Simulation summary

Formula; Space group; System; Functional; D(E) averaged from about 0.2 eV below to about 0.2 eV above E_F [states/eV per atom]
V4Al5; I4/mmm; (001) surface, 5.3 Å film; LDA; 0.981